Computed values

KSmO2 in R-3m, +2.25% uniaxial strain along [11-20], other dimensions held; hybrid DFT (HSE06); largest spin moment on one atom 4.916 μB
Co2PdSiO4 in Fmm2, +3% biaxial strain in the (001) plane, other dimensions held; mBEEF; largest spin moment on one atom 2.540 μB; energy relative to the unstrained cell 14.32 meV/atom; mean in-plane stress, positive in tension 7.481 GPa
kaliochalcite (KH3Cu2S2O10); revTPSS; largest spin moment on one atom 0.673 μB
UPt in Cmcm, +1.2% biaxial strain in the (001) plane; PBEsol+SOC (remark: doubtful: a label or description may not fit the structure that was computed); largest spin moment on one atom 0.604 μB
BiVCl6 in R-3, +2% uniaxial strain along [0001], other dimensions held; HSEsol; largest spin moment on one atom 1.881 μB
MgVN2 in R-3m, spins alternating (10-11) planes; hybrid DFT (HSE06) (remark: doubtful: the cells may be in different spin or electronic states, so their differences needn't come from the stated change); largest spin moment on one atom 0.780 μB
CeWO4 in C2/c; HISS; largest spin moment on one atom 0.945 μB
CaCo3V4O12 in Im-3; DFT (r2SCAN); largest spin moment on one atom 2.493 μB